First-principles data

| formula | theory | remark | work of interfacial separation [J/m2] |
|---|---|---|---|
| cubic CoSi₂ (110)/triclinic HfZrO₄ (001) [baddeleyite (001)] | r2SCAN+rVV10 | this method failed a lab check: work of separation | 1.48 |